Crystal, Symmetry, Case, Theory, Remark, Work function [eV], observed
PtPd2Au, C2/m, "(11-20) surface, 4.2 Å film", HSE06, -, 4.85, -
tetragonal Zr3In2Al (110), "P4/mmm, No. 123", 8.7 Å slab, LDA, -, 4.04, -
tetragonal Ba2LaAu (110), "P4mm, No. 99", 5.5 Å slab, WC, -, 1.11, -
rhombohedral YNi4GaAl2 (10-10), "R-3m, No. 166", 5.8 Å slab, r2SCAN, -, 4.02, -
Ta, Im-3m, "(001) surface, 8.2 Å film", WC, -, 3.86, "work function = 4.15 eV (single crystal, (001) face)"
orthorhombic IrIn2O6 (001), "Pnnm, No. 58", 17.4 Å slab, TASK, -, 4.68, -
orthorhombic YB2C (010), "Pbam, No. 55", 10.2 Å slab, optB86b-vdW, -, 3.43, -
tetragonal Ir5InGa4 (110), "P4/mmm, No. 123", 6.3 Å slab, vdW-DF2, -, 4.90, -
Pt, -, "(111) film, about 9 Å thick, with Co for the outermost Pt", r2SCAN, -, 4.47, -
monoclinic Y6C2NTe3 (010), "C2/m, No. 12", 11.3 Å slab, r2SCAN+SOC, -, 3.14, -
tetragonal LaIrAuGa2 (100), "P4/nmm, No. 129", 6.4 Å slab, vdW-DF-C09, -, 3.82, -
rhombohedral BaRh2Sb (10-10), "R-3m, No. 166", 3.9 Å slab, HSE06, -, 2.85, -
monoclinic Sn2MnTe4 (100), "C2/m, No. 12", 20.3 Å slab, HSE12, doubtful: this k-mesh is coarse for a metal, 4.78, -
tetragonal TiCoNiCu (110), "P4mm, No. 99", 6.3 Å slab, mBEEF, doubtful, 4.70, -
As2Te3, -, "neutral As vacancy in a sheet, 35-atom cell", PBEsol, doubtful, 5.00, -
orthorhombic CaMg5Pt6 (010), "Cmmm, No. 65", 19.1 Å slab, HSE06, -, 3.95, -
rhombohedral SrZrPI (11-20), "R3m, No. 160", 4.0 Å slab, PBEsol, -, 2.76, -
hexagonal LaPtPdIn (10-10), "P6_3mc, No. 186", 4.0 Å slab, HSE06, -, 3.19, -
tetragonal CaMg5La2 (100), "I4/mmm, No. 139", 12.4 Å slab, HSE12, -, 3.05, -
tetragonal U2Fe2Sn (100), "P4/mbm, No. 127", 7.2 Å slab, PBEsol, -, 3.32, -
Nb3Cr, Fm-3m, "(110) surface, 11.2 Å film", HSE06, -, 4.58, -
monoclinic NbWMo2C2 (001), "P2_1, No. 4", 12.1 Å slab, SOGGA, -, 3.90, -
hexagonal Ta2WN3 (11-20), "P-6m2, No. 187", 8.7 Å slab, r2SCAN, -, 4.69, -
tetragonal Y2ScIn2 (100), "P4/mbm, No. 127", 11.7 Å slab, r2SCAN+D3(BJ), -, 3.36, -